DFT results

formula  symmetry  theory  remark  highest Γ-point phonon frequency [cm^-1]
B₂Ca₃O₆  R3̄c  r²SCAN  without LO-TO splitting  1275